formula  symmetry  functional  volume [Å³ per atom]
Ba3Pb2SnS6  C2  r2SCAN  30.2
Ca2N2H  C2/c  r2SCAN  14.8